- bare TiSi2 (001) substrate (C54 phase), C atom (bonded to 3 H and C; one of 2 alike) of intact adsorbed ZnEt2, surface concentration Γ = 0.64 nm⁻²: PBEsol ΔSCF on r²SCAN+rVV10 geometries (remark: not checked against measurements; the thin slab distorts; the surface is metastable, as it has a lower form) C 1s XPS chemical shift from C bound to 3 H and one C in gas-phase Zn(C2H5)2, with the work function of the surface before adsorption added -1.63 eV
- elementary step PF3* → PF2* + F* on the Ru/Si-terminated (110) surface of RuSi in the CsCl structure type: rev-vdW-DF2 (remark: not checked against measurements) energy change of the surface reaction, each species adsorbed on its own 0.01 eV
- gas-phase dissociation SnCl(NMe2)2 → Sn(NMe2)2 + Cl: ωB97M-V//ωB97X-D3(BJ) (remark: not checked against measurements) BDE at 0 K 2.27 eV
- SiBr2N(CH3)2* on the Si-terminated hexagonal MoSi2(10-11) surface: rev-vdW-DF2 (remark: this method missed its lab check) E_f vs. CH4(g), NH3(g), SiH4(g), HBr(g) and H2(g) -1.63 eV